Calculated properties

formula & symmetry & system & method & result \\
\hline
2H-VTe2 & P63/mmc & sheet, 4 layers & rev-vdW-DF2 & mean distance to the nearest neighbour 2.704 Å; height between the outermost atoms 23.96 Å; mean spacing of the layers 6.819 Å \\
orthorhombic TiGeSi & Fdd2, orthorhombic & neutral germanium vacancy, 36-atom cell, μi = μi(pure element) & PET-MAD-S 1.6 (machine-learned potential) & defect formation energy 1.60 eV \\